Computed values

| formula | space group | functional | remark | bulk modulus B<sub>0</sub> [GPa] |
|---|---|---|---|---|
| AsGaInP | No. 1 | DFT-HSE06 | - | 65 |
| InLaSe<sub>2</sub> | No. 166 | PET-OMAD-S (machine-learned potential) | - | 46 |
| O<sub>3</sub>PdTe | No. 12 | rVV10 | - | 48 |
| Co<sub>3</sub>Fe<sub>6</sub>Ni<sub>3</sub>Pt<sub>2</sub> | No. 38 | EAM (force field) | - | 189 |
| Al<sub>3</sub>Ca<sub>2</sub>SnZn<sub>4</sub> | No. 21 | DFT-r2SCAN | - | 67 |
| Pt2AuCu5 | I4/mmm | PET-OMAD-S (machine-learned potential) | - | 174 |
| Br<sub>4</sub>Cs<sub>2</sub>Yb | No. 139 | PET-OMat-S (machine-learned potential) | - | 13 |
| GaHgNaO<sub>4</sub>Zn | No. 82 | MACE-MPA-0+D3(BJ) (machine-learned potential) | - | 91 |
| ZrSnS4 | C2/c | PET-OMat-S+D3(BJ) (machine-learned potential) | - | 40 |
| Al<sub>4</sub>Cu<sub>4</sub>InSc<sub>4</sub>Sn<sub>3</sub> | No. 71 | MACE-MPA-0 (machine-learned potential) | - | 82 |
| ZrICl | Cm | r2SCAN+D3(BJ) | - | 25 |
| CdCo<sub>2</sub>Li<sub>4</sub>MgN<sub>4</sub> | No. 6 | DFT-r2SCAN | not the ground state | 115 |
| In5AsSb4 | I-4 | DFT-PBEsol | - | 45 |
| TiPd8 | I4/mmm | MACE-MPA-0 (machine-learned potential) | - | 163 |
| HfIr<sub>2</sub>Sb<sub>2</sub>Zr | No. 111 | DFT-r2SCAN | - | 152 |
| InGaSSe | Cm | PET-OMat-S+D3(BJ) (machine-learned potential) | - | 29 |
| Cd<sub>3</sub>S<sub>2</sub>Te<sub>2</sub>Zn | No. 156 | MACE-MPA-0+D3(BJ) (machine-learned potential) | - | 47 |
| Bi<sub>2</sub>Cs<sub>2</sub>HgRb<sub>2</sub> | No. 166 | PET-OMAD-S (machine-learned potential) | - | 9 |
| GaIn<sub>8</sub>Mg<sub>6</sub> | No. 148 | PET-MAD-S 1.6 (machine-learned potential) | - | 41 |
| Ba<sub>3</sub>PoSe<sub>2</sub> | No. 164 | PET-MAD-S 1.6+D3(BJ) (machine-learned potential) | - | 38 |
| FePt<sub>2</sub>Zr<sub>5</sub> | No. 55 | DFT-PBEsol | - | 134 |
| Ta16Cu2Au2AlGa3 | I422 | PET-MAD-S 1.6 (machine-learned potential) | - | 194 |
| FeIr<sub>4</sub>Ru<sub>4</sub> | No. 139 | DFT-r2SCAN | doubtful | 318 |
| W3MoN4 | Pmn21 | PET-OMat-S (machine-learned potential) | - | 357 |